First-principles data

Formula; Space group; Case; experimental value; Method; Remark; Resistivity from phonons at 300 K (in the basal plane) [μΩ cm]; Resistivity from phonons at 300 K (along c) [μΩ cm]; Electron-phonon coupling constant λ; Electrons' mean free path at 300 K [nm]
trigonal Sc3Zn2Ga; P-3m1; -; -; r²SCAN; -; 26.65; 28.01; 0.240; 5.984
tetragonal BaLaCu2Ge2; P4mm; -; -; r²SCAN; -; 37.60; 556.0; 0.335; 5.933
tetragonal Mg2GaSn; I4/mmm; on the lattice of Mg2AlSn; -; GGA-PBEsol; -; 7.989; 12.19; 0.714; 8.888
rhombohedral BaLuTe2; R-3m; on the lattice of BaLaTe2; -; GGA-PBEsol; -; 34.07; 44.10; 0.345; 6.507
tetragonal Pd5Zn2Cu; I4/mmm; on the lattice of Pd5Au2Cu; -; r²SCAN; -; 14.77; 17.02; 0.386; 7.372
hexagonal MgZn5; P-6m2; -; MgZn5 (phase not stated): resistivity 23.697 μΩ cm (polycrystal, 313 K, electrical conductivity, deformed sample); GGA-PBEsol; -; 8.186; 8.187; 0.432; 13.53
tetragonal YPt5Te; P4/mmm; -; -; r²SCAN; -; 36.47; 32.81; 0.416; 6.526
LaY4; I4/m; -; -; r²SCAN; doubtful; 235.5; 147.5; 1.388; 0.909
BaPd2Al3; P6/mmm; on the lattice of BaCu2Al3; -; r²SCAN; -; 45.34; 22.20; 0.979; 3.882
hexagonal SrPdSb; P63/mmc; -; -; r²SCAN; -; 22.59; 367.5; 0.501; 5.643
tetragonal RhPdCu6; P4/mmm; on the lattice of RhNiCu6; -; GGA-PBEsol; -; 6.302; 5.652; 0.177; 16.23
trigonal AgCuAl4; P3m1; -; -; r²SCAN; -; 5.249; 5.119; 0.337; 19.05
tetragonal PtCu; P4/nmm; -; -; GGA-PBEsol; -; 5.494; 8.691; 0.234; 14.77
Y3RuAl3Sn2; P-62m; on the lattice of Sc3RuAl3Sn2; -; r²SCAN; -; 69.75; 46.46; 0.293; 6.817
tetragonal Ti2Ge; P4/nmm; -; -; GGA-PBEsol; -; 33.44; 81.94; 0.487; 3.493
rhombohedral Zr6AlC; R-3; -; -; r²SCAN; doubtful; 157.9; 118.8; 0.788; 1.464